Simulation summary

Within HSE06, tetragonal CaC2 (calcium carbide) (P4_2/mnm) is found to have a calculated min. direct gap of 3.481 eV.

monoclinic O3PdTe (P2_1/m) (+1% biaxial strain in the (001) plane, other dimensions held) was studied in HSE06, where its calculated min. direct gap equals 2.536 eV.

Within B3PW91, RbI (P63/mmc) is found to have a calculated min. direct gap of 5.193 eV. When RbI (Fm-3m) is measured, the band gap is 6.37 eV.

MgScIrSi (F-43m) was studied in HSE06, where its calculated min. direct gap equals 1.657 eV.

rhombohedral Ge2Hf2NiPt (R3m) (on the lattice of Ti2PtNiGe2) was studied in evGW0@r²SCAN, where its calculated min. direct gap equals 1.760 eV.

Within AM05, CsHgBiBr3Cl3 (P1) (on the lattice of RbHgBiBr3Cl3) is found to have a calculated min. direct gap of 3.032 eV.

Within HSE06, orthorhombic CsRbS2 (Imm2) is found to have a calculated min. direct gap of 3.002 eV.

Within r²SCAN, orthorhombic NaNO2 (sodium nitrite) (Amm2) is found to have a calculated min. direct gap of 1.690 eV. Experiment gives NaNO2 (Imm2) an optical gap of 3.14 eV (single crystal, 298 K, approximate, optical absorption edge).

Within TASK, tetragonal CdK2O4Pb (I-42m) is found to have a calculated min. direct gap of 2.329 eV.

Within HSE06, rhombohedral CaMgSe2 (R-3m) is found to have a calculated min. direct gap of 3.611 eV and a hole effective mass (harmonic mean over directions) of 0.404 m_0.

monoclinic Li6LuP4Y (C2/m) was studied in HISS, where its calculated min. direct gap equals 1.093 eV and its hole effective mass (harmonic mean over directions) equals 0.319 m_0.

rhombohedral Hg2Pb2Se3Te (R3m) was studied in N12-SX, where its calculated min. direct gap equals 1.034 eV.

orthorhombic Ag2Te (silver telluride) (P2_12_12_1) was studied in HSE06, where its calculated min. direct gap equals 0.497 eV.

trigonal InO6Sc3 (P-3m1) was studied in evGW@r²SCAN, where its calculated min. direct gap equals 4.997 eV.

monoclinic Ge3PbSe2Te2 (Cm) was studied in HSE06, where its calculated min. direct gap equals 1.045 eV.

Within MS2, cubic Cl6Cs2MgSn (Fm-3m) is found to have a calculated min. direct gap of 3.623 eV.

trigonal S3Se3Sn2Ti (P3m1) was studied in B1WC, where its calculated min. direct gap equals 1.138 eV.

Within r²SCANh, orthorhombic BrIOSr2 (Ima2) (+1.5% biaxial strain in the (100) plane, other dimensions held) is found to have a calculated min. direct gap of 4.678 eV, an energy relative to the unstrained structure of 2.074 meV atom⁻¹ and an average in-plane stress (tensile positive) of 0.692 GPa.

orthorhombic GeSi3 (Cmcm) was studied in HSE06, where its calculated min. direct gap equals 1.164 eV.

orthorhombic Ga2MgN4Pb (Pmm2) was studied in r²SCAN, where its calculated min. direct gap equals 0.319 eV.

Within HSE06, rhombohedral Mg4S3Se2Zn (R3m) (+1% biaxial strain in the (0001) plane, other dimensions held) is found to have a calculated min. direct gap of 3.190 eV.

tetragonal AsKP2Zn4 (P4/mmm) (on the lattice of RbZn4P2As) was studied in r²SCAN+rVV10, where its calculated min. direct gap equals 0.562 eV.

tetragonal Al2InNP2 (I-4m2) was studied in TPSSh, where its calculated min. direct gap equals 0.915 eV.

cubic GeN8Si5 (F-43m) was studied in GW (G0W0@r²SCAN), where its calculated min. direct gap equals 5.159 eV.

monoclinic Ag5Ba2LaSSe5 (Cm) (-0.5% biaxial strain in the (010) plane) was studied in TASK, where its calculated min. direct gap equals 2.293 eV.

tetragonal Ba3Bi2Ca2O2 (P-4m2) was studied in PBEsol, where its calculated min. direct gap equals 0.297 eV.

zinc-blende MgSe (F-43m) (+3% biaxial strain in the (001) plane) was studied in RS-DDH, where its calculated min. direct gap equals 3.975 eV. As measured, unstrained MgSe (zinc blende, F-43m) has a band gap of 4.05 eV (300 K).

Within HSE06, tetragonal K2TeO4 (potassium tellurate) (I4/mmm) is found to have a calculated min. direct gap of 3.891 eV.

monoclinic Mg3Nb2O8 (C2/m) was studied in PBEsol, where its calculated min. direct gap equals 4.482 eV.

Within TASK, cubic perovskite rubidium zinc fluoride (Pm-3m) is found to have a calculated min. direct gap of 8.066 eV.

Within WC, trigonal Al2AsBP2 (P3m1) (+0.5% biaxial strain in the (0001) plane) is found to have a calculated min. direct gap of 1.204 eV.

tetragonal PH4Br (phosphonium bromide) (P4/nmm) (+1.5% shear strain between [100] and [001]) was studied in DD-r²SCANH, where its calculated min. direct gap equals 6.665 eV.